{"formula": "CuSrSi", "sg": "P63/mmc, hexagonal", "case": "(10-13) surface plane", "xc": "RPBE", "dissociative adsorption barrier of gas-phase NH3 (RPBE) [eV]": 0.28, "dissociation barrier of adsorbed NH3 (RPBE) [eV]": 0.94, "RPBE transition-state energy for NH3 dissociation [eV]": 0.28, "non-dissociative NH3 adsorption energy with the RPBE functional [eV]": -0.66, "RPBE dissociative adsorption energy of NH3 (adjacent fragments) [eV]": -1.22}
{"formula": "AgLaSi", "sg": "P63/mmc, hexagonal", "case": "(10-12) surface plane", "xc": "RPBE", "dissociative adsorption barrier of gas-phase NH3 (RPBE) [eV]": 0.30, "dissociation barrier of adsorbed NH3 (RPBE) [eV]": 0.93, "RPBE transition-state energy for NH3 dissociation [eV]": 0.30, "non-dissociative NH3 adsorption energy with the RPBE functional [eV]": -0.63, "RPBE dissociative adsorption energy of NH3 (adjacent fragments) [eV]": -0.57}
{"formula": "Be2LaSi2", "sg": "I4/mmm, tetragonal", "case": "(103) surface plane", "xc": "RPBE", "dissociative adsorption barrier of gas-phase NH3 (RPBE) [eV]": 0.41, "dissociation barrier of adsorbed NH3 (RPBE) [eV]": 1.16, "RPBE transition-state energy for NH3 dissociation [eV]": 0.41, "non-dissociative NH3 adsorption energy with the RPBE functional [eV]": -0.75, "RPBE dissociative adsorption energy of NH3 (adjacent fragments) [eV]": -0.79}
{"formula": "ZnBa2", "sg": "I4/mmm, tetragonal", "case": "(001) surface plane", "xc": "RPBE", "dissociative adsorption barrier of gas-phase NH3 (RPBE) [eV]": 0.85, "dissociation barrier of adsorbed NH3 (RPBE) [eV]": 1.25, "RPBE transition-state energy for NH3 dissociation [eV]": 0.85, "non-dissociative NH3 adsorption energy with the RPBE functional [eV]": -0.40, "RPBE dissociative adsorption energy of NH3 (adjacent fragments) [eV]": -0.89}
{"formula": "Al3Ba3Si", "sg": "Imm2, orthorhombic", "case": "(001) surface plane", "xc": "RPBE", "dissociative adsorption barrier of gas-phase NH3 (RPBE) [eV]": 0.42, "dissociation barrier of adsorbed NH3 (RPBE) [eV]": 0.80, "RPBE transition-state energy for NH3 dissociation [eV]": 0.42, "non-dissociative NH3 adsorption energy with the RPBE functional [eV]": -0.38, "RPBE dissociative adsorption energy of NH3 (adjacent fragments) [eV]": -0.70}
{"formula": "YAuSi", "sg": "P63mc", "case": "(10-12) surface", "xc": "RPBE", "dissociative adsorption barrier of gas-phase NH3 (RPBE) [eV]": 0.27, "dissociation barrier of adsorbed NH3 (RPBE) [eV]": 1.08, "RPBE transition-state energy for NH3 dissociation [eV]": 0.27, "non-dissociative NH3 adsorption energy with the RPBE functional [eV]": -0.81, "RPBE dissociative adsorption energy of NH3 (adjacent fragments) [eV]": -0.82}
{"formula": "SnCuTi", "sg": "P63mc, hexagonal", "case": "(0001) surface plane", "xc": "RPBE", "dissociative adsorption barrier of gas-phase NH3 (RPBE) [eV]": 0.00, "dissociation barrier of adsorbed NH3 (RPBE) [eV]": 0.75, "RPBE transition-state energy for NH3 dissociation [eV]": -0.09, "non-dissociative NH3 adsorption energy with the RPBE functional [eV]": -0.84, "RPBE dissociative adsorption energy of NH3 (adjacent fragments) [eV]": -0.85}